First-principles data

α-cristobalite SiO2 cut along the (101) plane and hydroxylated to 4.9 Q³ Si–OH groups per nm², etch step (*O)3Si(SH) + HCl(g) → (*O)2SiCl(SH) + *OH (HCl breaking the Si-O back bond), simulation box with 1.63 nm² in-plane area
functional: HSE06-D3(BJ)//r2SCAN+rVV10
calculated electronic band gap of the thin slab prior to the step, with surface states included: 6.45 eV
E_HOMO − E_vac of the slab before reaction: -7.90 eV
vacuum-referenced lowest unoccupied eigenvalue of the slab prior to the step: -1.45 eV
calculated transition-state bandgap of the thin slab with surface states: 5.82 eV
calculated energy gap Eg of the thin slab with its surface states after reaction, before product desorption: 5.96 eV

self-trapped holes (a peroxide at charge +2) in amorphous InGaZnO4, on atoms within a few Å of an O site at the top of the valence band, originally bonded to Zn at 1.91 Å, In at 2.04 Å, In at 2.10 Å, Fermi level at the conduction band minimum, against the perfect film
functional: HISS
remark: a learned potential made the glass; not checked against measurements, and a related check on crystals missed; one site in one model
energy required to form the defect in charge state +2: 4.08 eV